| formula | symmetry | functional | energy of formation [eV per atom] | observed |
|---|---|---|---|---|
| Bi2Cu5B4O14 | No. 2 | DFT (r2SCAN) | -1.60 | - |
| Y2Cu3Zn | Fmmm | DFT (r2SCAN) | -0.27 | - |
| Rb3NaAu2P2 | No. 6 | r2SCAN+rVV10 | -0.52 | - |
| Nb12Sn3As | No. 47 | DFT (r2SCAN) | -0.27 | - |
| LaCuC | No. 12 | DFT (r2SCAN) | -0.23 | - |
| NbVNi3 | No. 63 | DFT (r2SCAN) | -0.16 | - |
| Y2IrAuIn4 | No. 38 | DFT (r2SCAN) | -0.67 | - |
| Cu2Ge | No. 62 | DFT (r2SCAN) | 0.12 | - |
| Hf2VGe2 | P4/mbm | DFT (r2SCAN) | -0.66 | - |
| KTiVCl6 | C2/c | r2SCAN+U+rVV10 | -1.89 | - |
| CuPdPtSe4 | No. 74 | DFT (r2SCAN) | -0.34 | - |
| Y2Cu4AuGa3 | No. 115 | DFT (r2SCAN) | -0.44 | - |
| Li3Fe(BO3)2 | No. 2 | r2SCAN+U | -2.38 | - |
| Hf2Zn3Ga | Pmm2 | DFT (r2SCAN) | -0.37 | - |
| Bi2O3 | Pm | DFT (r2SCAN) | -1.17 | Bi2O3 (P21/c): formation enthalpy = -573.9 kJ/mol |
| SrAg4Zn | No. 187 | DFT (r2SCAN) | -0.18 | - |
| Ca2VWO6 | No. 12 | r2SCAN+U | -2.83 | - |
| Hf3VZn8 | R3m | DFT (r2SCAN) | -0.26 | - |
| K3Tl3PbO8 | No. 166 | DFT (r2SCAN) | -1.16 | - |
| YNi4Ga2Al | R-3m | DFT (r2SCAN) | -0.51 | - |
| Cs3PuNb2O8 | No. 164 | DFT (r2SCAN) | -2.75 | - |
| Na3LiSn2O6 | No. 12 | DFT (r2SCAN) | -1.95 | - |
| DyNi10Si2 | No. 129 | DFT (r2SCAN) | -0.42 | - |
| NaSrNb2O6F | No. 119 | DFT (r2SCAN) | -3.09 | - |